DFT results

compound; method; remark; reaction energy without zero-point or thermal corrections [eV]; free energy change of the reaction at 200 °C, 1 bar of each gas [eV]; free energy change of the reaction at 300 °C, 1 bar of each gas [eV]; free energy change of the reaction at 400 °C, 1 bar of each gas [eV]
reaction WOCl4(g) + 3 SiH(CH3)3(g) → W(s) + 5/2 SiCl(CH3)3(g) + 1/2 SiCl3CH3(g) + CO(g) + 3 H2(g); optB88-vdW//rev-vdW-DF2; this method missed its lab check, putting depositions too far uphill; 0.14; -1.91; -2.26; -2.62